1. Cu₂BiSbS₄ (space group No. 11), +2.4% uniaxial strain along [010]: PBE a-axis lattice constant 6.197 Å, b-axis lattice constant 3.988 Å, lattice constant c 14.31 Å, density 5.504 g/cm3, mean nearest-neighbour (NN) spacing 2.375 Å, shortest Bi nearest-neighbour distance 2.591 Å
2. Hf₂ZrMoN₄ (hafnium zirconium molybdenum nitride) (space group No. 156): PBEsol DOS near EF (about ±0.2 eV) 0.396 states/eV per atom
3. galena (PbS) (space group Fm-3m): GW (G₀W₀@PBEsol) calculated band gap 0.62 eV; vs observed: band gap 0.41 eV (cubic, 298 K)
4. Zr₂VRu₃Si₃ (zirconium vanadium ruthenium silicide) (space group No. 38), -1% biaxial strain in the (001) plane: BLYP magnetic moment 0.11 μB/atom
5. HfGeTi₂O₈ (space group No. 3): MACE-MPA-0 (machine-learned potential) volume per atom 12.2 Å³/atom
6. LaTaN₂O (space group No. 69), -2% uniaxial strain along [010]: PBEsol electron effective mass m* 0.34 m0
7. L10 CoNi (space group No. 123): EAM (force field) volume per atom 12.0 Å³/atom
8. H2CdGeO4 (space group Pm), -1% biaxial strain in the (001) plane: HSE06@PBE calculated minimum direct band gap 3.183 eV
9. In2ScAlO6 (space group Cm), -2% uniaxial strain along [100]: LDA hole effective mass (harmonic mean over directions) 2.573 m0
10. ordered Hf₀.₂₅Ti₀.₇₅Si (space group No. 47), +1.5% biaxial strain in the (010) plane: PBEsol (remark: doubtful: the k-mesh, or the interpolation on it, may be too coarse) DOS near EF (about ±0.2 eV) 0.558 states/eV per atom
11. hcp Au (space group P63/mmc): r²SCAN (remark: doubtful) DOS near EF (about ±0.2 eV) 0.290 states/eV per atom
12. ordered Si₂.₂₅Ge₀.₇₅N₄ (space group No. 1): optB86b-vdW electron effective mass m* 0.50 m0